{"formula": "a-Si16C63N7H14 (at.%, 2.438 g/cm3)", "xc": "r2SCAN+rVV10", "remark": "a learned potential made the glass", "specific heat capacity in the harmonic approximation at 500 K [J g⁻¹ K⁻¹]": 1.20, "specific heat capacity in the harmonic approximation at 600 K [J g⁻¹ K⁻¹]": 1.34}
{"formula": "amorphous Zr63Hf32La5 oxide", "xc": "r2SCAN+rVV10", "remark": "a learned potential made the glass; this method failed its lab check; its conductivities tend to be low", "Allen-Feldman thermal conductivity at 600 K [W m-1 K-1]": 1.08}
{"formula": "a-C58H42 (at.%, 2.461 g/cm3)", "xc": "r2SCAN+rVV10", "remark": "a learned potential made the glass; the glass is under strong stress", "specific heat capacity in the harmonic approximation at 100 K [J g⁻¹ K⁻¹]": 0.106, "specific heat capacity in the harmonic approximation at 150 K [J g⁻¹ K⁻¹]": 0.250, "specific heat capacity in the harmonic approximation at 200 K [J g⁻¹ K⁻¹]": 0.422, "specific heat capacity in the harmonic approximation at 250 K [J g⁻¹ K⁻¹]": 0.613, "specific heat capacity in the harmonic approximation at 300 K [J g⁻¹ K⁻¹]": 0.814, "specific heat capacity in the harmonic approximation at 400 K [J g⁻¹ K⁻¹]": 1.21}
{"formula": "a-In10Ge38Se52", "xc": "r2SCAN+rVV10", "remark": "a learned potential made the glass", "mass per unit volume [g cm⁻³]": 5.04}
{"formula": "amorphous In39Sn39Zn22 oxide", "xc": "r2SCAN+rVV10", "remark": "a learned potential made the glass; this method failed its lab check; its conductivities tend to be low", "Allen–Feldman (AF) thermal conductivity at T = 300 K [W m-1 K-1]": 0.807, "coefficient of thermal diffusivity at 300 K [mm²/s]": 0.319}
{"formula": "a-Sc40O60 (at.%)", "case": "C in an interstitial position (C_i)", "xc": "DFT-HSE06", "remark": "this method missed its lab check; a learned potential made the glass", "std. dev. over sites, vertical level vs. VBM, +3 → +4 [eV]": 0.34, "std. dev. over sites, vertical level vs. VBM, +3 → +2 [eV]": 0.29, "std. dev. over sites, vertical level vs. VBM, +2 → +1 [eV]": 0.12, "std. dev. over sites, vertical level vs. VBM, +1 → +2 [eV]": 0.59, "std. dev. over sites, vertical level vs. VBM, +1 → 0 [eV]": 0.29, "std. dev. over sites, vertical level vs. VBM, 0 → +1 [eV]": 0.34}
{"formula": "amorphous Fe73B15Ti12", "xc": "DFT-r2SCAN", "remark": "a learned potential made the glass", "specific heat capacity in the harmonic approximation at 500 K [J g⁻¹ K⁻¹]": 0.490, "specific heat capacity in the harmonic approximation at 600 K [J g⁻¹ K⁻¹]": 0.498}
{"formula": "a-La18.18Si18.18O63.64 (at.%)", "case": "F in an interstitial position (F_i), site average", "xc": "DFT-r2SCAN", "remark": "the same calculation in HSE06 failed its lab check; a learned potential made the glass", "(0/-) thermodynamic transition level above the valence band edge [eV]": 0.37}
{"formula": "a-Ga17Ge27Sb25Te31", "xc": "r2SCAN+rVV10", "remark": "a learned potential made the glass", "density (d) [g cm⁻³]": 5.617, "elastic modulus (E) [GPa]": 37.612, "mean coordination number ⟨r⟩": 3.330, "avg. bond length [Å]": 2.680, "energy of formation from the elements [eV atom⁻¹]": -0.001}
{"formula": "a-Ga6As36Te58", "xc": "r2SCAN+rVV10", "remark": "a learned potential made the glass", "specific heat capacity in the harmonic approximation at 500 K [J g⁻¹ K⁻¹]": 0.234, "specific heat capacity in the harmonic approximation at 600 K [J g⁻¹ K⁻¹]": 0.235}
{"formula": "Ni58Zr35Si7 amorphous alloy", "xc": "DFT-r2SCAN", "remark": "a learned potential made the glass", "mass per unit volume [g cm⁻³]": 7.67}
{"formula": "Ni51Ta24Zr14P11 amorphous alloy", "xc": "DFT-r2SCAN", "remark": "a learned potential made the glass", "specific heat capacity in the harmonic approximation at 500 K [J g⁻¹ K⁻¹]": 0.271, "specific heat capacity in the harmonic approximation at 600 K [J g⁻¹ K⁻¹]": 0.273}